Computed values

transition-state theory on HSE06-D3(BJ)//r2SCAN+rVV10 (no better than guessing on published processes) run on (100) face of Cu2O with 5.6 bridging OH groups per square nanometer, as a model of natively oxidized copper, against methylated amorphous SiO2 with 2.8 Si-CH3 and 1.4 OH groups per square nanometer, as a model of SiOCH, initial uptake of bis(ethylcyclopentadienyl)ruthenium after the inhibitor butylphosphonic acid (100 Pa; a layer with a one-molecule gap in each cell wherever it stays, which leaves SiOCH with none), precursor gas at 10 Pa (remark: r2SCAN+rVV10 missed its lab check on sticking probabilities; first steps on ideal surfaces, not a film's selectivity; one patch of a glass that a learned potential made; the slab may have a lower form; this approach missed its lab check on selectivity; uptake on SiOCH may be too high; uptake on oxidised Cu is rough) finished: log10 of the uptake rate on oxidised Cu over that on SiOCH at 250 °C = -14.6, log10 of the uptake rate on oxidised Cu over that on SiOCH at 350 °C = -12.9
transition-state theory on optB88-vdW//r2SCAN+rVV10 run on amorphous MoO3 with 4.1 OH/nm² (model of the native oxide on Mo), (benzene)(1,3-cyclohexadiene)ruthenium adsorbed, 1.46 nm² supercell, gas pressure 10 Pa (remark: not checked against measurements; one patch of a glass that a learned potential made) finished: log10 of the equilibrium fractional coverage of the molecular (non-dissociated) precursor state at 250 °C, ignoring its reactions = 0.0
rev-vdW-DF2//r2SCAN+rVV10 run on noncrystalline Si3N4 having NH2 at 4.3 per nm² and NH at 4.3 per nm², plus the surface species produced by Mo(cht)(CO)3 → Mo(cht)(CO)2* + CO, reaction Mo(cht)(CO)2* + H2 → Mo(cht)(CO)2(H2) (which leaves the surface), lateral cell area: 1.16 nm² (remark: not checked against measurements; its edge-sharing tetrahedra may be unusually reactive; one patch of a glass that a learned potential made; the slab has a lower form) finished: energy change of reaction from isolated reactants to adsorbed products = 0.52 eV, reaction energy including product desorption, relative to the separated reactants = 1.08 eV, desorption energy of the gaseous by-product = 0.56 eV
DFT-LDA run on monoclinic (P21/c) HfO2 with uncompensated vacancies on 1.56% of the O sites, clamped to the polar phase's (001) plane at 0% biaxial strain, in its own lowest orientation, Hf32O63 cell (remark: not checked against measurements) finished: mean static k value at fixed strain = 17.6, static permittivity normal to the film at fixed strain, with its long axis along the film's normal and its twofold axis in the film's plane = 14.5, mean electronic dielectric constant = 5.19, smallest principal value of εr^S (static) = 14.2, intermediate principal static dielectric constant at constant strain = 18.6, largest principal low-frequency dielectric constant, clamped (fixed strain) = 19.9
r2SCAN+rVV10//rev-vdW-DF2 run on reaction MoCp(CO)2(NO)(g) + 3 H2O(g) → Mo(s) + HCN(g) + 6 CO(g) + 5 H2(g) (remark: this method missed its lab check, putting depositions too far uphill) finished: electronic contribution to the reaction energy = 8.57 eV, reaction free energy at 200 °C with each gas at 1 bar = 1.95 eV, reaction free energy at 300 °C with each gas at 1 bar = 0.84 eV, reaction free energy at 400 °C with each gas at 1 bar = -0.28 eV
r2SCAN meta-GGA run on amorphous InGaZnO4 cooled from the melt at 270 K/ps, O atom (of a hydroxyl; neighbours Ga at 1.93 Å (which has 4 O), Zn at 2.00 Å (4 O), Ga at 2.29 Å (5 O); H at 0.968 Å; 0.97 Å from the defect) at interstitial H (charge +1; as a hydroxyl; nearest metals Ga at 2.5 Å, Zn at 2.5 Å, Ga at 2.7 Å, Ga at 3.4 Å and In at 3.4 Å) (remark: such values missed their lab check; a learned potential made the glass) finished: NQCC C_Q for ¹⁷O = -6.61 MHz, EFG asymmetry parameter η = 0.43
RPBE//r2SCAN+rVV10 run on clean Si(111)-2×2 adatom surface, reaction GeH4(g) → GeH3* + H* (dissociative adsorption; GeH3 goes to the Si adatom and H to the Si rest atom) at an adatom and the nearest rest atom (bare Si and bare Si), 1.54 nm² slab cell (remark: r2SCAN+rVV10 missed its lab check on barriers) finished: activation barrier from the adsorbed state = 0.71 eV, transition state energy with respect to the isolated reactants = 0.85 eV, reverse barrier = 2.38 eV, maximum uphill energy along the reaction pathway, from any state to any later one = 0.85 eV
HSE06 on r2SCAN geometries run on amorphous In-Ga-Zn-O (In:Ga:Zn = 4:1:1), Zn atom (bonded to 4 O; to 3 O without the defect; 3.58 Å from the defect) at interstitial H (charge -1; as H on metal; nearest metals In at 1.8 Å, In at 1.9 Å, Zn at 3.1 Å, In at 3.3 Å and Ga at 3.3 Å) (remark: such values missed their lab check; a learned potential made the glass; usually not the lowest form at this charge) finished: C_Q (e²qQ/h) of ⁶⁷Zn = -18.4 MHz
HSE06 hybrid DFT run on 4H-SiC, vacancy–Ga defect pair (v_C–Ga_Si), at the h site of Si and the k site of C, spin moment 0 μB in charge state +1 and 1 μB in charge state 0 (remark: such energies were too low in their lab check) finished: vertical luminescence energy for conduction-band electron capture, initial defect charge +1 = 0.59 eV, vertical optical ionization energy, electron to the conduction band, initial charge state 0 = 1.56 eV, vertical emission energy for radiative hole capture at charge state 0 = 1.58 eV, vertical optical transition energy for hole ionization at q = +1 = 2.55 eV
ωB97M-V//ωB97X-D3(BJ) run on gaseous BH2(PMe3), name: dihydrido(trimethylphosphine)boron (remark: not checked against measurements) finished: adiabatic ionization energy = 5.76 eV
HSE06 on r2SCAN geometries run on amorphous indium gallium oxide with an atomic In:Ga ratio of 3:1, In atom (with a share of the trapped electrons; neighbours O at 2.11, 2.16 and 2.19 Å; nearest metal In at 2.77 Å; 4.14 Å from the defect) at interstitial H (charge -1; as a hydroxyl; nearest metals In at 2.4 Å, In at 2.5 Å, In at 2.6 Å, Ga at 2.9 Å and In at 2.9 Å) (remark: such values missed their lab check, which had only other elements; a learned potential made the glass; it may ionize in a larger cell; metals trap two of the electrons, and in HSE06 such forms are almost never as stable as charge +1) finished: indium-115 quadrupolar coupling C_Q = -489 MHz, EFG asymmetry parameter η = 0.19
B2GP-PLYP-D3(BJ)//ωB97X-D3(BJ) run on gas-phase dissociation GaH2Ph → GaHPh + H (remark: not checked against measurements) finished: BDE at 0 K = 3.39 eV
binary-encounter-Bethe (BEB) theory on Hartree-Fock orbitals with an ωB97M-V threshold run on gaseous La(SiH3)3, name: tris(silyl)lanthanum (remark: not checked against measurements; Hartree-Fock's electronic state may differ from DFT's) finished: Maxwellian EII rate coefficient at kT_e = 2 eV = 1.5e-15 m³/s, Maxwellian EII rate coefficient at kT_e = 3 eV = 9e-15 m³/s, Maxwellian EII rate coefficient at kT_e = 5 eV = 4.5e-14 m³/s, Maxwellian EII rate coefficient at kT_e = 10 eV = 1.9e-13 m³/s
scalar-relativistic r2SCAN run on isolated Sc⁰–Au⁰ atom pair, lowest-energy electronic solution found, head-on encounter, energy as ECM (remark: not checked against measurements) finished: minimum internuclear distance at a collision energy of 1000 eV = 0.637 Å, minimum internuclear distance at a collision energy of 3000 eV = 0.4522 Å
r2SCAN+rVV10//rev-vdW-DF2 run on reaction cyclo[CH2CH2CH2CH2CH]* → cyclo[CH2CH2CH2CHCH]* + H* on Si-terminated C49-TiSi2(021) (axes a < c < b) (remark: the same calculation in rev-vdW-DF2 missed its lab check; the barrier may be too low, as DFT didn't follow the whole path) finished: forward activation barrier from the adsorbed reactant = 1.56 eV
RPBE//rev-vdW-DF2 run on SiHCl3(ads) on Mo3Si(110) with Si termination (remark: the same calculation in rev-vdW-DF2 missed its lab check) finished: chemisorption or physisorption energy (negative if bound) = 0.21 eV, reaction energy to form it from the gases HCl, SiH4 and H2 = -1.93 eV